Simulation summary

r2SCAN predicts that La2Co3PtAs4 (P-4m2) has a compression modulus of 128 GPa. r²SCAN+rVV10 predicts that Cs$_{2}$PdSb$_{2}$ (Cmcm, No. 63) has a compression modulus of 19 GPa.